DFT results

Y in place of Hf paired with a vacancy of O at the 180° domain wall on (110) in polar orthorhombic (Pca21) Hf0.5Zr0.5O2, with the tetragonal pattern reversed and the polar layers in register, cations ordered in planes that alternate along c, charge +1, defect at (0, 0, 0) and (0.25, -0.25, 0.25) of the non-polar parent's cell, 3-fold O site, one defect per 74 Å² of wall, wall moving with oxygen crossing the cation plane / HSE06 on r2SCAN+rVV10 geometries (remark: not checked against measurements; depends on the cell's width) / activation energy for motion of an equal area of pristine domain wall 0.283 eV
Al dopant on the Hf site at the 180° (010) domain wall in orthorhombic Pca2_1 HfO2, with the tetragonal pattern kept and the polar layers in register, at -1% biaxial strain across the polar axis, charge -1, defect at (0, 0, 0) of the non-polar parent's cell, one defect per 53 Å² of wall, wall moving with oxygen staying in its cation tetrahedron / r2SCAN on r2SCAN+rVV10 geometries (remark: not checked against measurements) / activation energy for motion of an equal area of pristine domain wall 0.235 eV
a vacancy of O at the 180° domain wall on (110) in tetragonal PbTiO3, with a and b clamped to SrTiO3, charge +2, defect at (0.5, 0.5, 0) of the non-polar parent's cell, one defect per 91 Å² of wall / HSE06 on r2SCAN+rVV10 geometries (remark: not checked against measurements; may not be converged with the cell's length) / activation energy for motion of an equal area of pristine domain wall 0.432 eV